formula & symmetry & method & bulk elastic modulus [GPa] \\
\hline
Ni₂Mg₃Sc₂ & Cmmm & DFT (r2SCAN) & 59 \\
V₂Ti₃Ge₃ & P6₃/mcm & DFT (PBEsol) & 159 \\
Ti₅GeSi₂ & I4/mcm & DFT (r2SCAN) & 138 \\
FeAs₂O₆ & P3̄1m & DFT (r2SCAN) & 167 \\